First-principles data

1. NbNH (Pmn21, orthorhombic): SevenNet-0 (machine-learned potential) VRH shear modulus G 55.65 GPa, Hill-averaged Young's modulus 151.1 GPa, VRH Poisson's ratio 0.358, v_L (polycrystal) 6.348 km s⁻¹, polycrystalline transverse sound velocity 2.988 km s⁻¹, Debye temperature from elastic wave velocities 471.4 K
2. Zr4CN3 (Cmmm, orthorhombic), under biaxial strain of +1.5% in the (001) plane, other dimensions fixed: MACE-MPA-0 (machine-learned potential) E(ε) − E(0) 9.952 meV atom⁻¹, mean in-plane stress σ_∥ (positive = tensile) 8.260 GPa
3. Sb2SeTe2 (C2/m), +0.5% biaxial strain in the (001) plane: PBEsol E(ε) − E(0) 0.228 meV atom⁻¹, mean in-plane stress σ_∥ (positive = tensile) 0.271 GPa
4. Mo4PtNi3 (P4/mmm, tetragonal): PBEsol calculated energy gap 0.0 eV
5. Pt3NiSi4 (Pmc21), -0.75% biaxial strain in the (001) plane: PBE (remark: doubtful) E(ε) − E(0) 1.342 meV atom⁻¹
6. CdI2 (cadmium iodide), 2D sheet, strained +2.25% along both in-plane axes: WC calculated minimum direct energy gap 2.768 eV
7. Ni3Cu3Sn2 (R-3m, rhombohedral): MACE-MPA-0 (machine-learned potential) elastic stiffness constant C11 221.1 GPa, elastic stiffness constant C12 109.1 GPa, elastic stiffness constant C13 80.32 GPa, elastic stiffness constant C33 230.3 GPa, elastic stiffness constant C44 23.46 GPa
8. TiMoRe2 (Fm-3m), -1% biaxial strain in the (110) plane: PBE density of states N(E) averaged over approximately E_F ± 0.2 eV 0.397 states/eV per atom, mean Fermi speed 4.110 10⁵ m/s, E(ε) − E(0) 4.805 meV atom⁻¹, mean in-plane stress σ_∥ (positive = tensile) -5.152 GPa